Within scalar-relativistic r2SCAN, the isolated neutral Ca–Se diatomic system (screened-to-unscreened ratio of the internuclear potential, for the lowest state found) (remark: not checked against measurements) is found to have a screening function (0.25 Å apart) of 0.191, a screening function (0.3 Å apart) of 0.149, a screening function (0.35 Å apart) of 0.120, a screening function (0.4 Å apart) of 0.0986, a screening function (0.45 Å apart) of 0.0794 and a screening function (0.5 Å apart) of 0.0634.
an isolated pair of neutral He and Ag atoms (lowest electronic state found, the interaction energy over the bare nuclei's repulsion) was studied in scalar-relativistic r2SCAN (remark: not checked against measurements), where its screening function (0.3 Å apart) equals 0.184, its screening function (0.35 Å apart) equals 0.148, its screening function (0.4 Å apart) equals 0.119, its screening function (0.45 Å apart) equals 0.0958, its screening function (0.5 Å apart) equals 0.0777 and its screening function (0.6 Å apart) equals 0.0525.
Within scalar-relativistic r2SCAN, the isolated neutral Na–La diatomic system (screened-to-unscreened ratio of the internuclear potential, for the lowest state found) (remark: not checked against measurements; r2SCAN's free La atom has a configuration that isn't the lowest in CCSD(T)) is found to have a screening function (1.5 Å apart) of 0.00329, a screening function (1.6 Å apart) of 0.00252, a screening function (1.8 Å apart) of 0.00141, a screening function (2 Å apart) of 0.000767, a screening function (2.2 Å apart) of 0.000402 and a screening function (2.4 Å apart) of 0.000181.
the isolated neutral He–Nb diatomic system (screened-to-unscreened ratio of the internuclear potential, for the lowest state found) was studied in scalar-relativistic r2SCAN (remark: not checked against measurements), where its screening function (2.2 Å apart) equals 0.000105.
an isolated pair of neutral Ne and Si atoms (lowest electronic state found, the interaction energy over the bare nuclei's repulsion) was studied in scalar-relativistic r2SCAN (remark: not checked against measurements), where its screening function (1.4 Å apart) equals 0.00344, its screening function (1.5 Å apart) equals 0.00249, its screening function (1.6 Å apart) equals 0.00183, its screening function (1.8 Å apart) equals 0.00101, its screening function (2 Å apart) equals 0.000545 and its screening function (2.2 Å apart) equals 0.000276.
Within scalar-relativistic r2SCAN, the isolated neutral Cl–Tl diatomic system (screened-to-unscreened ratio of the internuclear potential, for the lowest state found) (remark: not checked against measurements; lacks spin-orbit coupling, which matters here) is found to have a screening function (1 Å apart) of 0.00793, a screening function (1.1 Å apart) of 0.00569, a screening function (1.2 Å apart) of 0.00409, a screening function (1.3 Å apart) of 0.00291, a screening function (1.4 Å apart) of 0.00202 and a screening function (1.5 Å apart) of 0.00134.
the isolated neutral Hf–Re diatomic system (screened-to-unscreened ratio of the internuclear potential, for the lowest state found) was studied in scalar-relativistic r2SCAN (remark: not checked against measurements), where its screening function (0.45 Å apart) equals 0.0414, its screening function (0.5 Å apart) equals 0.0323, its screening function (0.6 Å apart) equals 0.0196, its screening function (0.7 Å apart) equals 0.0123, its screening function (0.8 Å apart) equals 0.00788 and its screening function (0.9 Å apart) equals 0.00510.
an isolated pair of neutral Be and La atoms (lowest electronic state found, the interaction energy over the bare nuclei's repulsion) was studied in scalar-relativistic r2SCAN (remark: not checked against measurements; r2SCAN's free La atom has a configuration that isn't the lowest in CCSD(T)), where its screening function (2.2 Å apart) equals -0.000349 and its screening function (2.4 Å apart) equals -0.000674.
the isolated neutral Mg–Ru diatomic system (screened-to-unscreened ratio of the internuclear potential, for the lowest state found) was studied in scalar-relativistic r2SCAN (remark: not checked against measurements), where its screening function (0.2 Å apart) equals 0.256, its screening function (0.25 Å apart) equals 0.197, its screening function (0.3 Å apart) equals 0.154, its screening function (0.35 Å apart) equals 0.124, its screening function (0.4 Å apart) equals 0.102 and its screening function (0.45 Å apart) equals 0.0834.
the isolated neutral B–Hg diatomic system (screened-to-unscreened ratio of the internuclear potential, for the lowest state found) was studied in scalar-relativistic r2SCAN (remark: not checked against measurements), where its screening function (0.2 Å apart) equals 0.221, its screening function (0.25 Å apart) equals 0.170, its screening function (0.3 Å apart) equals 0.135, its screening function (0.35 Å apart) equals 0.107, its screening function (0.4 Å apart) equals 0.0854 and its screening function (0.45 Å apart) equals 0.0692.
Within scalar-relativistic r2SCAN, the isolated neutral K–Lu diatomic system (screened-to-unscreened ratio of the internuclear potential, for the lowest state found) (remark: not checked against measurements) is found to have a screening function (0.7 Å apart) of 0.0207, a screening function (0.8 Å apart) of 0.0144, a screening function (0.9 Å apart) of 0.0101, a screening function (1 Å apart) of 0.00722, a screening function (1.1 Å apart) of 0.00523 and a screening function (1.2 Å apart) of 0.00385.
Within scalar-relativistic r2SCAN, the isolated neutral Rb–In diatomic system (screened-to-unscreened ratio of the internuclear potential, for the lowest state found) (remark: not checked against measurements) is found to have a screening function (1.3 Å apart) of 0.00331, a screening function (1.4 Å apart) of 0.00248, a screening function (1.5 Å apart) of 0.00186, a screening function (1.6 Å apart) of 0.00140, a screening function (1.8 Å apart) of 0.000795 and a screening function (2 Å apart) of 0.000449.
Within scalar-relativistic r2SCAN, the isolated neutral V–Os diatomic system (screened-to-unscreened ratio of the internuclear potential, for the lowest state found) (remark: not checked against measurements) is found to have a screening function (0.3 Å apart) of 0.116, a screening function (0.35 Å apart) of 0.0902, a screening function (0.4 Å apart) of 0.0703, a screening function (0.45 Å apart) of 0.0552, a screening function (0.5 Å apart) of 0.0440 and a screening function (0.6 Å apart) of 0.0289.
the isolated neutral F–As diatomic system (screened-to-unscreened ratio of the internuclear potential, for the lowest state found) was studied in scalar-relativistic r2SCAN (remark: not checked against measurements), where its screening function (0.15 Å apart) equals 0.348, its screening function (0.2 Å apart) equals 0.267, its screening function (0.25 Å apart) equals 0.214, its screening function (0.3 Å apart) equals 0.170, its screening function (0.35 Å apart) equals 0.134 and its screening function (0.4 Å apart) equals 0.107.
an isolated pair of neutral Ag and Ta atoms (lowest electronic state found, the interaction energy over the bare nuclei's repulsion) was studied in scalar-relativistic r2SCAN (remark: not checked against measurements), where its screening function (0.4 Å apart) equals 0.0624, its screening function (0.45 Å apart) equals 0.0485, its screening function (0.5 Å apart) equals 0.0380, its screening function (0.6 Å apart) equals 0.0245, its screening function (0.7 Å apart) equals 0.0163 and its screening function (0.8 Å apart) equals 0.0108.
Within scalar-relativistic r2SCAN, the isolated neutral Ta–Tl diatomic system (screened-to-unscreened ratio of the internuclear potential, for the lowest state found) (remark: not checked against measurements) is found to have a screening function (1 Å apart) of 0.00390 and a screening function (1.1 Å apart) of 0.00273.
Within scalar-relativistic r2SCAN, an isolated pair of neutral Zn and Ag atoms (lowest electronic state found, the interaction energy over the bare nuclei's repulsion) (remark: not checked against measurements) is found to have a screening function (0.3 Å apart) of 0.130, a screening function (0.35 Å apart) of 0.102, a screening function (0.4 Å apart) of 0.0810, a screening function (0.45 Å apart) of 0.0658, a screening function (0.5 Å apart) of 0.0525 and a screening function (0.6 Å apart) of 0.0331.
an isolated pair of neutral Te and I atoms (lowest electronic state found, the interaction energy over the bare nuclei's repulsion) was studied in scalar-relativistic r2SCAN (remark: not checked against measurements), where its screening function (1.4 Å apart) equals 0.00240, its screening function (1.5 Å apart) equals 0.00177, its screening function (1.6 Å apart) equals 0.00128, its screening function (1.8 Å apart) equals 0.000607, its screening function (2 Å apart) equals 0.000217 and its screening function (2.2 Å apart) equals 3.26e-06.
an isolated pair of neutral S and Re atoms (lowest electronic state found, the interaction energy over the bare nuclei's repulsion) was studied in scalar-relativistic r2SCAN (remark: not checked against measurements), where its screening function (0.25 Å apart) equals 0.160, its screening function (0.3 Å apart) equals 0.122, its screening function (0.35 Å apart) equals 0.0954, its screening function (0.4 Å apart) equals 0.0756, its screening function (0.45 Å apart) equals 0.0600 and its screening function (0.5 Å apart) equals 0.0479.
an isolated pair of neutral Ru and Rh atoms (lowest electronic state found, the interaction energy over the bare nuclei's repulsion) was studied in scalar-relativistic r2SCAN (remark: not checked against measurements), where its screening function (0.7 Å apart) equals 0.0232, its screening function (0.8 Å apart) equals 0.0153, its screening function (0.9 Å apart) equals 0.0100, its screening function (1 Å apart) equals 0.00660, its screening function (1.1 Å apart) equals 0.00433 and its screening function (1.2 Å apart) equals 0.00281.
an isolated pair of neutral Rb and Re atoms (lowest electronic state found, the interaction energy over the bare nuclei's repulsion) was studied in scalar-relativistic r2SCAN (remark: not checked against measurements), where its screening function (0.8 Å apart) equals 0.0117, its screening function (0.9 Å apart) equals 0.00816 and its screening function (1 Å apart) equals 0.00572.
Within scalar-relativistic r2SCAN, the isolated neutral He–W diatomic system (screened-to-unscreened ratio of the internuclear potential, for the lowest state found) (remark: not checked against measurements; lacks spin-orbit coupling, which matters here) is found to have a screening function (2 Å apart) of 0.000552, a screening function (2.2 Å apart) of 0.000367, a screening function (2.4 Å apart) of 0.000245, a screening function (2.6 Å apart) of 0.000162, a screening function (2.8 Å apart) of 0.000103 and a screening function (3 Å apart) of 6.36e-05.
an isolated pair of neutral I and Ta atoms (lowest electronic state found, the interaction energy over the bare nuclei's repulsion) was studied in scalar-relativistic r2SCAN (remark: not checked against measurements), where its screening function (0.4 Å apart) equals 0.0601, its screening function (0.45 Å apart) equals 0.0467, its screening function (0.5 Å apart) equals 0.0370, its screening function (0.6 Å apart) equals 0.0242, its screening function (0.7 Å apart) equals 0.0162 and its screening function (0.8 Å apart) equals 0.0109.
Within scalar-relativistic r2SCAN, the isolated neutral Mg–Si diatomic system (screened-to-unscreened ratio of the internuclear potential, for the lowest state found) (remark: not checked against measurements) is found to have a screening function (2.4 Å apart) of -0.00127.